Calculated properties

Crystal; Space group; Theory; R2SCAN gap with the coupling [eV]
orthorhombic CuLaMg2Se4; Cmcm; r2SCAN + SOC; 1.24
monoclinic Cu4K2Se9Y4; C2/m; r2SCAN + SOC; 0.92